Compound & Symmetry & System & Theory & Remark & Result \\
\hline
C12H8AuN5O3 & C2 & - & HSE06+D3(BJ) & - & calculated smallest direct gap 2.416 eV; hole mass (harmonic mean over directions) 1.613 m_e \\
InAl5N6 & P3m1 & -1% biaxial strain in the (0001) plane & HSE06@PBE & - & calculated band gap 2.53 eV \\
Zn$_{2}$Ge & Fm$\bar{3}$m & - & MACE-MPA-0 (machine-learned potential) & - & lowest optical phonon at the zone centre (negative if imaginary) 118.2 cm⁻¹ \\
Pd9NiIn2 & P4/mmm & - & PBEsol & - & density of states within about 0.4 eV of the Fermi level 1.089 states/eV per atom; spin polarisation near the Fermi level -9.17 %; largest spin moment on one atom 0.299 μB \\
Ag3AuIn5Sn3 & Cm & - & PBEsol & - & density of states within about 0.4 eV of the Fermi level 0.365 states/eV per atom \\
InSn$_{2}$AgTe$_{4}$ & Imma & Imma order with 46% unlike pairs & r2SCAN & - & density 6.829 g/cm³; mean distance to the nearest neighbour 3.055 Å; lattice constant a 8.737 Å; lattice constant b 8.757 Å; lattice constant c 12.34 Å \\
V$_{5}$Hf & Cmmm & - & r2SCAN & without LO-TO splitting & top optical phonon 261 cm⁻¹ \\
RuKS$_{3}$ & R$\bar{3}$m & - & PBEsol & - & volume 22.1 Å³ per atom \\
PdCo$_{3}$ & P6$_{3}$/mmc & spins ferromagnetic & MS2 & - & density of states within about 0.2 eV of the Fermi level 0.702 states/eV per atom; spin polarisation near the Fermi level -59.44 %; largest spin moment on one atom 1.969 μB \\
Fe3In & P63/mmc & spins up-up-down & r2SCAN & doubtful & energy relative to the parallel start 363.9 meV per Fe atom \\
Ti$_{2}$WNb$_{3}$C$_{6}$ & P$\bar{3}$m1 & - & r2SCAN & - & energy of formation -0.69 eV per atom \\
C$_{8}$H$_{9}$NSe & P$\bar{1}$ & at 1 GPa & HSE06+D3(BJ) & - & calculated band gap 2.88 eV \\